Simulation summary

[DFT-LDA] Bi2Te2Se [Cm] (remark: doubtful: it includes the strain energy of another functional's geometry): alloy formation enthalpy from the R-3m parent compounds Bi2Te3 and Bi2Se3 = 10.36 meV/atom